We ran r2SCAN+rVV10 on a surface Ni atom (bonded to 6 Al and 4 Ni, and to F of the adsorbate; 0.2 Å below the adsorbate-free surface's top heavy atom; one of 2 alike) beside reacted SF4 (split into S (on Al and Ni), 2 × F (on Al and Ni) and 2 × F (on Al)) on clean NiAl(110) surface (1.08 nm⁻² coverage) (remark: other products may be lower) and found that its length of the shortest nickel–aluminum bond is 2.31 Å, its longest Ni–Al bond is 2.74 Å, its minimum Ni–Ni bond length is 2.72 Å, its longest Ni–Ni bond is 2.99 Å and its substrate–adsorbate bond distance d(Ni–F) is 2.18 Å.